Calculated properties

- monoclinic HfO2 (P21/c), interstitial Ti, net spin 1 μB at charge -1 and 0 μB at charge -2: HSE06 (remark: such barriers missed their lab check, and real ones can be far lower) classical thermal barrier for electron capture from the 1D configuration-coordinate model, starting charge state -1 0.08 eV, non-radiative electron-capture barrier by Marcus theory, starting from charge state -1 0.08 eV